{"compound": "bare (110) face of molybdenum", "system": "MoCl5 adsorbed on a full inhibitor layer of acetone (bound by acetone → C3H5O* + ½ H2; 4.6 per nm²), less one molecule per cell,, lateral cell area: 1.54 nm²", "method": "transition-state theory on r²SCAN+rVV10", "remark": "not checked against measurements; the inhibitors move aside, over an unknown barrier; with estimated vibrations", "activation energy for molecular desorption from the Arrhenius equation at 400 °C [eV]": 4.60, "lg(A/s⁻¹) for desorption of the undissociated molecule, T = 400 °C": 18.1, "log10 of the molecular desorption rate constant in s⁻¹ at 250 °C": -26.3, "log10 of the molecular desorption rate constant in s⁻¹ at 400 °C": -16.4, "log10 of the molecular desorption rate constant in s⁻¹ at 550 °C": -10.1}
{"compound": "aqueous [CrO3Cl]⁻", "system": "tetrahedral, singlet", "method": "B3LYP-D4/C-PCM with no outer waters", "highest harmonic frequency [1/cm]": 986}
{"compound": "hydroxylated monoclinic ZrO₂(1̄11) with 4.5 bridging OH nm⁻²", "system": "reaction [C2H5O]* + MoO2Cl2 → Cl* + [C2H5O]MoO2Cl at a full inhibitor layer of ethanol (bound by EtOH + OH* → C2H5O* + H2O; 4.5 per nm²), less one molecule per cell,, lateral cell area: 1.33 nm²", "method": "r²SCAN+rVV10", "remark": "not checked against measurements", "overall energy change of reaction from isolated reactants to isolated products [eV]": -0.29}
{"compound": "gaseous Sn(O)Me2", "system": "name: dimethyloxotin", "method": "ωB97X-D3(BJ)", "ZPVE [eV]": 2.027}